First-principles data

1. first transition state (TS1) along the pathway by which HCl breaks the Ga–As bond of Ga(OH)₂(H₂O)-AsH₂ (a cluster representing GaAs) in water, 3 further explicit waters, etchant at 1 mol/L, its parts already together, a path on which the metal first binds the new group; at this point: Ga-Cl forms: B3LYP-D4/C-PCM gallium–arsenic separation along the bond to the leaving group 2.418 Å, magnitude of the imaginary vibrational frequency 48 cm⁻¹, forming Ga–Cl bond distance 3.029 Å, angle between the forming bond and the leaving-group bond 90 deg
2. first intermediate species in the splitting of the Ga–As linkage of GaCl₂(H₂O)–AsH₂ (a molecular cluster model of GaAs) by HBr attack in water, 3 further explicit waters, etchant at 1 mol/L, its parts already together, a path on which the metal first binds the new group; at this point: with the bond whole and a new group other than water on the metal: B3LYP-D4/C-PCM gallium–arsenic separation along the bond to the leaving group 2.438 Å, Ga–Br distance to the incoming group 2.412 Å, angle θ between the newly formed bond and the bond to the leaving group (LG) 118 deg